According to HSE06, B2C (P4/mmm) has a theoretical band gap of 2.26 eV. According to r²SCAN, CaBeC (P4/nmm) has an incompressibility of 49 GPa. According to PBE, RbSrCoH$_6$ (P6$_3$mc) has a V/N of 12.4 Å³ per atom. According to r²SCAN, Cu$_2$MgCo$_3$O$_8$ (R$\bar{3}$m) (remark: the magnetic order is undecided) has a net magnetic moment μ of 0.21 Bohr magnetons per atom. At the r²SCAN level, LaRh$_4$Sn$_{12}$ (Im$\bar{3}$) shows an E$_{form}$ of -0.32 eV atom⁻¹. At the r²SCAN level, Mg3CdS4 (Pmn21) shows a V/N of 23.3 Å³ per atom. According to an optimally tuned hybrid with spin-orbit coupling, K2PtTe2 (Immm) has a theoretical band gap of 1.74 eV. According to HSE06, Tl$_3$MnBr$_5$ (C2/m) has an electronic band gap at the HSE06 level of 2.92 eV.